Computed values

| Compound | Space group | Theory | Remark | Result |
|---|---|---|---|---|
| ordered Rb0.25K0.5Na0.25I | P2/m | GGA-PBEsol | - | directionally averaged hole effective mass (harmonic mean) 0.946 mₑ; modulus of rigidity (Hill average) 6.27 GPa; VRH Young's modulus 16.18 GPa; Poisson's ratio (Hill) 0.289; longitudinal wave velocity of the polycrystalline aggregate 2.481 km s⁻¹ |
| BiAsS3 | Pmn2_1 | r²SCAN+D3(BJ)-ATM | doubtful | directionally averaged hole effective mass (harmonic mean) 0.922 mₑ |
| Ba4RhAsCl2 | P2/m | r2SCAN meta-GGA | doubtful | directionally averaged hole effective mass (harmonic mean) 1.324 mₑ |
| CaMgSe2 | P4/mmm | GGA-PBEsol | - | directionally averaged hole effective mass (harmonic mean) 0.314 mₑ; modulus of rigidity (Hill average) 37.27 GPa; VRH Young's modulus 91.83 GPa; ΔE relative to R-3m 38.04 meV per atom; Poisson's ratio (Hill) 0.232 |
| SrCaLi2HfSe5 | Cm | BEEF-vdW | - | directionally averaged hole effective mass (harmonic mean) 0.471 mₑ |
| MgCd2STe2 | P3m1 | PBEsol+SOC | - | directionally averaged hole effective mass (harmonic mean) 0.154 mₑ; modulus of rigidity (Hill average) 14.49 GPa; VRH Young's modulus 39.09 GPa; elastic stiffness coefficient c11 66.99 GPa; elastic stiffness coefficient c12 33.10 GPa |
| KAsS2 | P-3m1 | DFT-LDA | - | directionally averaged hole effective mass (harmonic mean) 0.823 mₑ; modulus of rigidity (Hill average) 30.54 GPa; VRH Young's modulus 77.03 GPa; elastic stiffness coefficient c11 93.30 GPa; elastic stiffness coefficient c12 34.36 GPa |
| Pb2CdS3 | P-3m1 | WC | - | directionally averaged hole effective mass (harmonic mean) 0.459 mₑ |
| LiTiRuBi | F-43m | GGA-PBEsol | - | directionally averaged hole effective mass (harmonic mean) 0.763 mₑ; modulus of rigidity (Hill average) 46.30 GPa; VRH Young's modulus 124.6 GPa; elastic stiffness coefficient c11 182.0 GPa; elastic stiffness coefficient c12 111.5 GPa |
| KTlS | P3m1 | WC | - | directionally averaged hole effective mass (harmonic mean) 1.099 mₑ |
| CdZn4SeTe4 | R3m | GGA-PBEsol | - | directionally averaged hole effective mass (harmonic mean) 0.192 mₑ; modulus of rigidity (Hill average) 21.54 GPa; VRH Young's modulus 56.44 GPa; elastic stiffness coefficient c11 81.39 GPa; elastic stiffness coefficient c12 33.67 GPa |
| YIn2GaN4 | Pmm2 | GGA-PBEsol | doubtful | directionally averaged hole effective mass (harmonic mean) 1.334 mₑ |